Relaxed structures from a DFT study of these cases:
- (2,4-dimethylpentadienyl)(ethylcyclopentadienyl)ruthenium adsorbed on a full inhibitor layer of butanethiol (bound by BuSH → C4H9S* + ½ H2; 6.1 per nm²) on bare Cu(111)
- the reaction Ru(EtCp)(dmpd) → Ru(dmpd)* + EtCp* (Ru(EtCp)(dmpd) = (2,4-dimethylpentadienyl)(ethylcyclopentadienyl)ruthenium) at a full inhibitor layer of butanethiol (bound by BuSH → C4H9S* + ½ H2; 6.1 per nm²) on bare Cu(111)
- the reaction Ru(EtCp)(dmpd) → C14H19Ru* + H* (by C-H scission; Ru(EtCp)(dmpd) = (2,4-dimethylpentadienyl)(ethylcyclopentadienyl)ruthenium) at a full inhibitor layer of butanethiol (bound by BuSH → C4H9S* + ½ H2; 6.1 per nm²) on bare Cu(111)
- the reaction [C4H9S]* + Ru(EtCp)(dmpd) → dmpd* + [C4H9S]Ru(EtCp) (Ru(EtCp)(dmpd) = (2,4-dimethylpentadienyl)(ethylcyclopentadienyl)ruthenium) at a full inhibitor layer of butanethiol (bound by BuSH → C4H9S* + ½ H2; 6.1 per nm²) on bare Cu(111)
- (2,4-dimethylpentadienyl)(ethylcyclopentadienyl)ruthenium adsorbed on a full inhibitor layer of butanethiol (bound by BuSH → C4H9S* + ½ H2; 6.1 per nm²), less one molecule per cell, on bare Cu(111)
- the reaction Ru(EtCp)(dmpd) → C14H19Ru* + H* (by C-H scission; Ru(EtCp)(dmpd) = (2,4-dimethylpentadienyl)(ethylcyclopentadienyl)ruthenium) at a full inhibitor layer of butanethiol (bound by BuSH → C4H9S* + ½ H2; 6.1 per nm²), less one molecule per cell, on bare Cu(111)
- the reaction Ru(EtCp)(dmpd) → Ru(dmpd)* + EtCp* (Ru(EtCp)(dmpd) = (2,4-dimethylpentadienyl)(ethylcyclopentadienyl)ruthenium) at a full inhibitor layer of butanethiol (bound by BuSH → C4H9S* + ½ H2; 6.1 per nm²), less one molecule per cell, on bare Cu(111)
- the reaction [C4H9S]* + Ru(EtCp)(dmpd) → dmpd* + [C4H9S]Ru(EtCp) (Ru(EtCp)(dmpd) = (2,4-dimethylpentadienyl)(ethylcyclopentadienyl)ruthenium) at a full inhibitor layer of butanethiol (bound by BuSH → C4H9S* + ½ H2; 6.1 per nm²), less one molecule per cell, on bare Cu(111)

They can include metastable forms and reference structures, such as a clean host or a free molecule. Learned potentials proposed many of the starting structures, and made any amorphous part.

A slab (C46Cu108H92RuS8), relaxed in r2SCAN+rVV10 with the first 54 atoms held:
255
Lattice="13.0813 0 0 -6.5407 11.3288 0 0 0 32.5" pbc="T T F"
Cu 2.907 0 6
Cu 7.267 0 6
Cu 11.628 0 6
Cu 0.727 1.259 6
Cu 5.087 1.259 6
Cu 9.448 1.259 6
Cu -1.454 2.518 6
Cu 2.907 2.518 6
Cu 7.267 2.518 6
Cu 0.727 3.776 6
Cu 5.087 3.776 6
Cu 9.448 3.776 6
Cu -1.454 5.035 6
Cu 2.907 5.035 6
Cu 7.267 5.035 6
Cu -3.634 6.294 6
Cu 0.727 6.294 6
Cu 5.087 6.294 6
Cu -1.454 7.553 6
Cu 2.907 7.553 6
Cu 7.267 7.553 6
Cu -3.634 8.811 6
Cu 0.727 8.811 6
Cu 5.087 8.811 6
Cu -5.814 10.07 6
Cu -1.453 10.07 6
Cu 2.907 10.07 6
Cu 1.454 0 8.056
Cu 5.814 0 8.056
Cu 10.174 0 8.056
Cu -0.727 1.259 8.056
Cu 3.634 1.259 8.056
Cu 7.994 1.259 8.056
Cu 1.454 2.518 8.056
Cu 5.814 2.518 8.056
Cu 10.174 2.518 8.056
Cu -0.727 3.776 8.056
Cu 3.634 3.776 8.056
Cu 7.994 3.776 8.056
Cu -2.907 5.035 8.056
Cu 1.454 5.035 8.056
Cu 5.814 5.035 8.056
Cu -0.727 6.294 8.056
Cu 3.634 6.294 8.056
Cu 7.994 6.294 8.056
Cu -2.907 7.553 8.056
Cu 1.454 7.553 8.056
Cu 5.814 7.553 8.056
Cu -5.087 8.811 8.056
Cu -0.727 8.811 8.056
Cu 3.634 8.811 8.056
Cu -2.907 10.07 8.056
Cu 1.454 10.07 8.056
Cu 5.814 10.07 8.056
Cu 2.173 1.245 10.134
Cu 6.534 1.248 10.131
Cu 10.89 1.254 10.13
Cu 0.002 2.521 10.098
Cu 4.363 2.521 10.11
Cu 8.721 2.527 10.104
Cu 2.182 3.75 10.089
Cu 6.524 3.748 10.107
Cu 10.897 3.751 10.1
Cu -0.033 5.023 10.079
Cu 4.334 5.02 10.124
Cu 8.723 5.03 10.102
Cu -2.188 6.317 10.104
Cu 2.184 6.298 10.086
Cu 6.513 6.291 10.083
Cu -0.002 7.523 10.1
Cu 4.36 7.522 10.116
Cu 8.717 7.536 10.113
Cu -2.191 8.809 10.128
Cu 2.18 8.806 10.121
Cu 6.52 8.811 10.115
Cu -4.362 10.064 10.105
Cu 0.002 10.07 10.102
Cu 4.361 10.069 10.093
Cu -2.173 11.304 10.109
Cu 2.186 11.319 10.095
Cu 6.547 11.313 10.104
Cu 5.106 1.265 12.143
Cu 9.457 1.28 12.147
Cu 0.719 3.806 12.135
Cu 2.855 5.031 12.145
Cu 7.271 5.039 12.06
Cu -1.471 5.051 12.098
Cu 0.726 6.261 12.146
Cu 7.208 7.481 12.101
Cu -3.599 8.798 12.148
Cu 0.737 8.77 12.112
Cu 5.062 8.79 12.146
Cu 2.916 10.124 12.149
Cu -3.623 11.265 12.141
Cu 0.746 11.26 12.144
Cu 5.087 11.292 12.128
Cu 0.736 1.281 12.151
Cu -1.44 2.578 12.161
Cu 2.895 2.582 12.155
Cu 7.268 2.588 12.157
Cu 5.087 3.778 12.207
Cu 9.463 3.768 12.178
Cu -3.63 6.328 12.187
Cu 5.07 6.272 12.207
Cu -1.401 7.522 12.182
Cu 2.883 7.486 12.171
Cu -1.403 10.088 12.185
Cu 7.248 10.101 12.156
H 1.431 5.018 13.136
S -5.092 8.827 13.846
S -0.733 1.326 13.926
S 3.573 1.268 13.881
S 7.924 1.268 13.895
S 3.507 8.821 13.919
S 9.945 5.04 14.022
S 4.979 5.035 14.116
S -1.328 8.809 14.053
H 7.169 4.161 14.655
H -0.936 4.25 14.668
H 7.15 5.929 14.728
H -1.039 6.022 14.72
C 6.598 5.027 15.005
C -1.554 5.094 14.984
H 0.753 9.615 15.025
H 0.653 7.851 15.091
H 5.474 9.568 15.097
H 9.829 0.61 15.219
H 5.321 2.258 15.191
H 5.277 7.801 15.186
C 0.089 8.775 15.245
H 5.379 0.484 15.254
H 1.249 1.085 15.273
C 4.723 1.355 15.33
H 9.541 2.36 15.287
H 0.663 2.743 15.305
C 4.762 8.76 15.28
H -3.692 10.12 15.282
C 9.062 1.378 15.351
C 0.354 1.697 15.385
C -4.625 9.582 15.462
H -5.414 10.295 15.715
H -3.718 7.798 16.209
C -1.839 5.034 16.472
C 6.405 4.955 16.508
C -4.477 8.521 16.531
H 7.812 0.2 16.632
H 12.256 0.389 16.603
H 3.271 0.501 16.647
C 8.281 1.191 16.638
C 3.936 1.37 16.626
H 7.662 7.969 16.631
C -0.49 8.863 16.648
C 4.056 8.914 16.611
H 3.506 9.864 16.612
C -0.388 1.394 16.673
H 7.46 1.915 16.679
H 3.292 2.256 16.655
H 10.684 4.119 16.704
H 3.305 8.124 16.719
H -1.053 9.801 16.737
H 11.848 2.083 16.788
H 8.31 4.015 16.782
H 5.783 4.086 16.757
H -2.488 5.869 16.758
H -1.225 8.06 16.788
H 5.853 5.836 16.857
H 0.121 4.286 16.95
H 8.343 5.744 16.973
H 3.307 4.822 17.143
H -0.037 6.019 17.099
C 7.755 4.855 17.212
C -0.557 5.075 17.293
H 1.297 9.585 17.614
H 5.845 9.562 17.628
H 1.386 0.815 17.726
H 1.109 7.853 17.684
H 5.525 0.489 17.781
H 10.038 0.691 17.774
C 0.553 8.795 17.758
C 5.004 8.879 17.806
H -3.116 9.62 17.78
C 4.828 1.331 17.863
C 9.16 1.338 17.877
C 0.518 1.457 17.899
H 5.45 2.233 17.9
H 9.548 2.363 17.925
H 5.435 7.875 17.901
C -4.09 9.128 17.877
H 0.915 2.472 18.015
H 2.162 5.821 18.049
C 2.911 5.028 18.141
H -4.809 9.913 18.14
H 2.356 4.126 18.454
C 7.656 4.689 18.721
H -3.366 7.272 18.736
C -0.824 4.916 18.782
H 4.99 5.039 18.898
H 7.075 3.802 18.987
H -1.331 3.969 18.987
C -4.041 8.094 18.992
H 3.9 10.273 19.045
H 12.518 0.001 19.08
H 3.379 0.329 19.131
C 3.985 5.391 19.093
C -0.075 8.916 19.14
C 4.285 9.253 19.094
C -0.183 1.019 19.177
C 8.426 1.003 19.169
C 4.026 1.209 19.152
H 8.645 4.589 19.177
H 7.166 5.551 19.181
H -1.466 5.718 19.156
H 8.05 7.664 19.162
H -0.628 9.855 19.239
H 1.554 11.29 19.172
H 7.54 1.629 19.294
H 3.39 2.087 19.299
H -0.781 8.101 19.321
H 3.438 8.587 19.269
H 12.049 1.666 19.412
H 0.1 4.925 19.364
H -3.697 8.531 19.932
H 0.681 8.888 19.928
H 0.497 1.039 20.03
H 4.682 1.118 20.02
H 9.065 1.15 20.042
H 4.941 9.181 19.964
C 3.774 6.127 20.254
H 1.535 6.42 20.362
C 2.507 6.579 20.806
H 1.129 3.123 20.928
H 5.534 2.927 21.079
H 5.844 6.358 21.12
C 4.782 6.54 21.218
H 3.263 2.414 21.634
H 0.137 4.203 21.92
C 0.837 3.367 21.952
C 2.763 7.346 21.976
C 5.764 3.062 22.138
H 6.579 3.782 22.223
C 4.161 7.333 22.23
H 0.299 2.506 22.364
Ru 3.428 5.268 22.36
H 6.126 2.108 22.535
C 3.274 3.091 22.484
H 2.021 7.834 22.589
C 2.025 3.707 22.809
C 4.562 3.536 22.915
H 4.658 7.826 23.05
C 1.934 4.717 23.817
H 0.999 5.273 23.821
C 4.701 4.518 23.941
H 5.693 4.951 24.032
H 2.35 4.577 24.804
H 4.177 4.438 24.883

A slab (C32Cu108H72S8), relaxed in r2SCAN+rVV10 with the first 54 atoms held:
220
Lattice="13.0813 0 0 -6.5407 11.3288 0 0 0 27.5" pbc="T T F"
Cu 2.907 0 6
Cu 7.267 0 6
Cu 11.628 0 6
Cu 0.727 1.259 6
Cu 5.087 1.259 6
Cu 9.448 1.259 6
Cu -1.454 2.518 6
Cu 2.907 2.518 6
Cu 7.267 2.518 6
Cu 0.727 3.776 6
Cu 5.087 3.776 6
Cu 9.448 3.776 6
Cu -1.454 5.035 6
Cu 2.907 5.035 6
Cu 7.267 5.035 6
Cu -3.634 6.294 6
Cu 0.727 6.294 6
Cu 5.087 6.294 6
Cu -1.454 7.553 6
Cu 2.907 7.553 6
Cu 7.267 7.553 6
Cu -3.634 8.811 6
Cu 0.727 8.811 6
Cu 5.087 8.811 6
Cu -5.814 10.07 6
Cu -1.453 10.07 6
Cu 2.907 10.07 6
Cu 1.454 0 8.055
Cu 5.814 0 8.055
Cu 10.174 0 8.055
Cu -0.727 1.259 8.055
Cu 3.634 1.259 8.055
Cu 7.994 1.259 8.055
Cu 1.454 2.518 8.055
Cu 5.814 2.518 8.055
Cu 10.174 2.518 8.055
Cu -0.727 3.776 8.055
Cu 3.634 3.776 8.055
Cu 7.994 3.776 8.055
Cu -2.907 5.035 8.055
Cu 1.454 5.035 8.055
Cu 5.814 5.035 8.055
Cu -0.727 6.294 8.055
Cu 3.634 6.294 8.055
Cu 7.994 6.294 8.055
Cu -2.907 7.553 8.055
Cu 1.454 7.553 8.055
Cu 5.814 7.553 8.055
Cu -5.087 8.811 8.055
Cu -0.727 8.811 8.055
Cu 3.634 8.811 8.055
Cu -2.907 10.07 8.055
Cu 1.454 10.07 8.055
Cu 5.814 10.07 8.055
Cu 2.174 1.243 10.138
Cu 6.533 1.246 10.13
Cu 10.889 1.254 10.13
Cu -0.009 2.502 10.08
Cu 4.359 2.517 10.111
Cu 8.72 2.531 10.105
Cu 2.18 3.748 10.096
Cu 6.523 3.746 10.107
Cu 10.894 3.753 10.108
Cu -0.03 5.022 10.078
Cu 4.348 5.019 10.099
Cu 8.717 5.028 10.104
Cu -2.192 6.314 10.112
Cu 2.183 6.301 10.093
Cu 6.514 6.291 10.087
Cu -0.015 7.539 10.079
Cu 4.356 7.521 10.116
Cu 8.715 7.529 10.116
Cu -2.193 8.805 10.128
Cu 2.181 8.805 10.12
Cu 6.519 8.809 10.116
Cu -4.363 10.06 10.103
Cu 0.001 10.069 10.104
Cu 4.361 10.07 10.09
Cu -2.174 11.299 10.107
Cu 2.186 11.318 10.093
Cu 6.549 11.312 10.105
Cu 5.092 1.258 12.138
Cu 9.453 1.279 12.138
Cu 0.716 3.805 12.093
Cu -1.439 5.049 12.107
Cu 2.852 5.031 12.1
Cu 7.259 5.036 12.068
Cu 0.723 6.26 12.094
Cu 7.206 7.478 12.11
Cu -3.603 8.788 12.143
Cu 0.736 8.764 12.105
Cu 5.049 8.787 12.141
Cu 2.914 10.116 12.147
Cu -3.627 11.258 12.139
Cu 0.739 11.252 12.142
Cu 5.082 11.287 12.125
Cu 0.731 1.279 12.154
Cu -1.444 2.579 12.168
Cu 2.873 2.602 12.175
Cu 7.267 2.587 12.156
Cu 5.085 3.769 12.197
Cu 9.467 3.776 12.19
Cu -3.625 6.307 12.202
Cu 5.07 6.272 12.198
Cu -1.404 7.517 12.195
Cu 2.87 7.466 12.195
Cu -1.406 10.075 12.185
Cu 7.24 10.096 12.153
S -5.088 8.835 13.842
S 7.915 1.244 13.88
S -0.743 1.313 13.923
S 3.553 1.261 13.876
S 3.478 8.823 13.934
S 4.893 5.027 14.085
S 9.767 5.026 14.07
S -1.37 8.808 14.063
H -1.096 4.254 14.677
H -1.222 6.024 14.75
H 6.988 4.102 14.884
H 7.023 5.869 14.898
C -1.723 5.087 15.008
H 0.735 9.599 14.992
C 6.411 4.996 15.14
H 0.624 7.836 15.057
H 5.385 7.876 15.067
H 5.418 9.654 15.093
H 9.781 0.454 15.184
H 5.347 2.208 15.159
C 0.069 8.764 15.225
C 4.787 8.774 15.243
H 5.324 0.436 15.263
H 1.23 1.078 15.287
C 4.707 1.337 15.321
C 9.07 1.272 15.324
H 9.611 2.221 15.26
H 0.64 2.736 15.303
H -3.73 10.182 15.271
C 0.333 1.69 15.388
C -4.627 9.589 15.46
H -5.45 10.254 15.739
H -3.591 7.864 16.175
C -1.985 5.007 16.501
C -4.4 8.523 16.509
H 7.737 0.191 16.61
H 12.225 0.39 16.604
C 8.283 1.142 16.612
C 3.937 1.424 16.624
H 3.335 2.34 16.634
C 6.011 4.99 16.604
H 7.784 7.9 16.593
C 4.131 8.767 16.609
C -0.475 8.851 16.641
H 3.232 0.588 16.684
C -0.423 1.397 16.67
H 7.521 1.928 16.65
H 10.556 4.08 16.732
H 3.482 7.889 16.692
H 3.476 9.643 16.698
H 11.81 2.082 16.764
H 5.334 4.148 16.794
H -2.647 5.827 16.804
H 5.431 5.893 16.828
H -1.215 8.054 16.794
H -1.025 9.793 16.752
H -0.01 4.28 16.935
H -0.179 6.012 17.088
H 7.785 3.994 17.311
C -0.685 5.064 17.296
H 7.899 5.734 17.322
C 7.217 4.904 17.535
H 1.155 7.823 17.607
H 1.327 9.561 17.586
H 5.809 9.636 17.641
H 5.781 7.888 17.681
C 0.596 8.758 17.723
H 5.47 0.483 17.808
H 9.946 0.457 17.797
H 1.323 0.824 17.782
C 4.854 1.388 17.844
H 5.556 2.227 17.798
H 9.698 2.188 17.848
C 5.14 8.774 17.752
H -3.134 9.7 17.789
C 9.169 1.228 17.851
C 0.458 1.481 17.913
C -4.065 9.128 17.869
H 0.863 2.494 18.012
H -4.845 9.846 18.15
H -3.181 7.326 18.683
C -0.907 4.906 18.793
H -1.387 3.949 19.016
C 6.818 4.92 19.004
C -3.931 8.072 18.958
H 12.45 0.056 19.132
C 8.382 1.084 19.146
H 8.205 7.546 19.11
C -0.004 8.834 19.121
C 4.461 8.809 19.114
H 7.853 0.128 19.181
H 3.408 0.58 19.244
C -0.285 1.091 19.184
C 4.084 1.434 19.157
H 7.637 1.877 19.241
H 3.478 2.342 19.224
H 6.158 4.08 19.242
H -1.557 5.693 19.182
H 3.83 9.697 19.215
H 11.916 1.72 19.339
H 0.033 4.944 19.348
H 6.276 5.837 19.253
H 3.821 7.934 19.25
H -0.698 8.007 19.291
H -0.564 9.763 19.258
H 7.688 4.858 19.661
H -3.632 8.511 19.912
H 0.766 8.79 19.894
H 5.189 8.822 19.929
H 9.037 1.134 20.019
H 4.758 1.416 20.015
H 0.353 1.186 20.065

A slab (C46Cu108H92RuS8, net moment 1 μB), relaxed in r2SCAN+rVV10 with the first 54 atoms held:
255
Lattice="13.0813 0 0 -6.5407 11.3288 0 0 0 32.5" pbc="T T F"
Cu 2.907 0 6
Cu 7.267 0 6
Cu 11.628 0 6
Cu 0.727 1.259 6
Cu 5.087 1.259 6
Cu 9.448 1.259 6
Cu -1.454 2.518 6
Cu 2.907 2.518 6
Cu 7.267 2.518 6
Cu 0.727 3.776 6
Cu 5.087 3.776 6
Cu 9.448 3.776 6
Cu -1.454 5.035 6
Cu 2.907 5.035 6
Cu 7.267 5.035 6
Cu -3.634 6.294 6
Cu 0.727 6.294 6
Cu 5.087 6.294 6
Cu -1.454 7.553 6
Cu 2.907 7.553 6
Cu 7.267 7.553 6
Cu -3.634 8.811 6
Cu 0.727 8.811 6
Cu 5.087 8.811 6
Cu -5.814 10.07 6
Cu -1.453 10.07 6
Cu 2.907 10.07 6
Cu 1.454 0 8.056
Cu 5.814 0 8.056
Cu 10.174 0 8.056
Cu -0.727 1.259 8.056
Cu 3.634 1.259 8.056
Cu 7.994 1.259 8.056
Cu 1.454 2.518 8.056
Cu 5.814 2.518 8.056
Cu 10.174 2.518 8.056
Cu -0.727 3.776 8.056
Cu 3.634 3.776 8.056
Cu 7.994 3.776 8.056
Cu -2.907 5.035 8.056
Cu 1.454 5.035 8.056
Cu 5.814 5.035 8.056
Cu -0.727 6.294 8.056
Cu 3.634 6.294 8.056
Cu 7.994 6.294 8.056
Cu -2.907 7.553 8.056
Cu 1.454 7.553 8.056
Cu 5.814 7.553 8.056
Cu -5.087 8.811 8.056
Cu -0.727 8.811 8.056
Cu 3.634 8.811 8.056
Cu -2.907 10.07 8.056
Cu 1.454 10.07 8.056
Cu 5.814 10.07 8.056
Cu 2.173 1.245 10.134
Cu 6.534 1.247 10.131
Cu 10.89 1.254 10.129
Cu 0.002 2.52 10.097
Cu 4.363 2.52 10.109
Cu 8.721 2.527 10.104
Cu 2.181 3.75 10.088
Cu 6.523 3.748 10.106
Cu 10.897 3.751 10.099
Cu -0.033 5.023 10.079
Cu 4.334 5.02 10.123
Cu 8.723 5.03 10.102
Cu -2.188 6.318 10.103
Cu 2.184 6.298 10.086
Cu 6.512 6.291 10.083
Cu -0.002 7.523 10.099
Cu 4.36 7.522 10.116
Cu 8.716 7.536 10.112
Cu -2.191 8.809 10.128
Cu 2.18 8.806 10.12
Cu 6.52 8.81 10.114
Cu -4.362 10.064 10.104
Cu 0.002 10.07 10.101
Cu 4.362 10.069 10.092
Cu -2.173 11.304 10.108
Cu 2.186 11.319 10.094
Cu 6.547 11.313 10.103
Cu 5.105 1.265 12.142
Cu 9.456 1.28 12.145
Cu 0.719 3.806 12.134
Cu 2.855 5.031 12.144
Cu 7.27 5.039 12.06
Cu -1.472 5.052 12.098
Cu 0.725 6.261 12.145
Cu 7.207 7.48 12.101
Cu -3.6 8.798 12.148
Cu 0.737 8.77 12.11
Cu 5.062 8.79 12.145
Cu 2.916 10.124 12.147
Cu -3.624 11.265 12.14
Cu 0.745 11.26 12.144
Cu 5.087 11.292 12.128
Cu 0.736 1.282 12.15
Cu -1.441 2.578 12.16
Cu 2.894 2.581 12.154
Cu 7.268 2.588 12.156
Cu 5.087 3.778 12.207
Cu 9.462 3.768 12.177
Cu -3.631 6.328 12.186
Cu 5.069 6.271 12.207
Cu -1.402 7.523 12.182
Cu 2.883 7.486 12.17
Cu -1.404 10.087 12.184
Cu 7.247 10.101 12.154
H 1.431 5.018 13.135
S -5.095 8.827 13.845
S -0.736 1.326 13.924
S 3.571 1.267 13.88
S 7.924 1.268 13.893
S 3.505 8.82 13.918
S 9.942 5.04 14.021
S 4.978 5.035 14.116
S -1.335 8.809 14.053
H 7.169 4.163 14.654
H -0.936 4.252 14.661
H 7.147 5.93 14.733
H -1.043 6.023 14.719
C 6.596 5.026 15.006
C -1.556 5.094 14.981
H 0.747 9.615 15.023
H 0.65 7.85 15.084
H 5.471 9.566 15.096
H 5.378 0.476 15.248
H 9.828 0.602 15.216
H 5.324 2.251 15.189
H 5.277 7.798 15.182
C 0.084 8.773 15.242
H 1.247 1.076 15.269
C 4.724 1.348 15.327
C 9.063 1.371 15.349
H 9.545 2.353 15.287
H 0.665 2.735 15.306
C 4.76 8.757 15.278
H -3.698 10.119 15.284
C 0.354 1.689 15.383
C -4.63 9.577 15.463
H -5.421 10.287 15.719
H -3.717 7.793 16.203
C 6.404 4.949 16.509
C -1.839 5.026 16.469
C -4.477 8.513 16.528
H 7.813 0.195 16.63
H 12.256 0.381 16.6
H 3.273 0.494 16.645
C 8.282 1.185 16.636
C 3.94 1.362 16.624
H 7.664 7.958 16.628
C -0.492 8.856 16.647
C 4.054 8.908 16.609
H 3.504 9.857 16.613
C -0.388 1.385 16.672
H 7.462 1.91 16.678
H 3.297 2.249 16.656
H 10.685 4.11 16.698
H 3.304 8.117 16.715
H -1.057 9.792 16.738
H 11.849 2.074 16.788
H 8.31 4.01 16.78
H 5.783 4.078 16.755
H -2.489 5.859 16.76
H -1.225 8.051 16.786
H 0.121 4.279 16.942
H 5.851 5.828 16.862
H 8.341 5.739 16.976
H 3.306 4.82 17.143
H -0.038 6.012 17.099
C 7.754 4.848 17.213
C -0.557 5.066 17.289
H 1.294 9.581 17.611
H 5.844 9.553 17.625
H 1.388 0.805 17.722
H 1.111 7.848 17.678
H 5.529 0.477 17.774
H 10.039 0.683 17.771
C 0.553 8.788 17.755
C 5.003 8.871 17.804
H -3.12 9.615 17.778
C 4.834 1.319 17.86
C 9.162 1.33 17.875
C 0.519 1.446 17.897
H 5.456 2.22 17.898
H 9.55 2.355 17.924
H 5.434 7.868 17.899
C -4.09 9.116 17.875
H 0.915 2.461 18.014
C 2.908 5.01 18.144
H 2.166 5.81 18.063
H -4.813 9.896 18.145
H 2.353 4.107 18.445
C 7.656 4.678 18.721
H -3.348 7.264 18.725
C -0.822 4.9 18.778
H 4.981 4.976 18.931
H 7.08 3.787 18.984
H -1.328 3.951 18.979
C -4.03 8.078 18.986
H 3.902 10.269 19.041
H 3.388 0.313 19.128
C 4.033 1.195 19.149
C 3.983 5.354 19.105
C -0.074 8.906 19.138
C 4.286 9.248 19.093
H 5.981 11.316 19.076
C -0.18 1.005 19.174
C 8.428 0.993 19.167
H 8.645 4.581 19.177
H 7.161 5.536 19.183
H -1.465 5.7 19.156
H 8.066 7.638 19.156
H -0.631 9.842 19.238
H 1.557 11.281 19.169
H 7.542 1.619 19.294
H 3.395 2.071 19.296
H -0.776 8.087 19.318
H 3.438 8.584 19.271
H 12.052 1.651 19.412
H 0.102 4.908 19.358
H -3.688 8.514 19.927
H 0.683 8.88 19.925
H 0.501 1.024 20.027
H 4.689 1.106 20.017
H 9.068 1.14 20.04
H 4.942 9.177 19.962
C 3.764 6.105 20.283
H 1.532 6.416 20.357
C 2.502 6.58 20.804
H 1.134 3.127 20.907
H 5.539 2.948 21.062
H 5.835 6.364 21.123
C 4.774 6.545 21.221
H 3.272 2.448 21.588
C 0.837 3.37 21.929
H 0.141 4.209 21.896
C 2.754 7.356 21.971
C 5.769 3.089 22.12
H 6.574 3.821 22.203
C 4.151 7.346 22.228
H 0.295 2.511 22.338
Ru 3.419 5.28 22.369
H 6.146 2.142 22.519
C 3.278 3.108 22.451
H 2.008 7.851 22.575
C 2.023 3.703 22.794
C 4.563 3.546 22.899
H 4.647 7.849 23.043
C 1.923 4.692 23.819
H 0.984 5.239 23.835
C 4.688 4.512 23.942
H 5.678 4.949 24.047
H 2.341 4.536 24.803
H 4.166 4.404 24.882
